HSE06 on r²SCAN geometries predicts that an O atom (bonded to 2 In, 1 Ga and 1 Zn; 3.10 Å from the defect) at an O vacancy holding one H (charge +1; as H on metal; the missing O was bonded to 2 Ga and 1 Zn; nearest metals Zn at 2.0 Å, Ga at 2.5 Å, Ga at 3.3 Å, In at 3.6 Å and In at 3.7 Å) in low-density amorphous InGaZnO4 (4.75 g/cm³) (remark: such values missed their lab check; a learned potential made the glass; includes a lasting rearrangement of the glass; the sign means little, as η is near 1) has a quadrupole coupling C_Q of ¹⁷O of 3.48 MHz.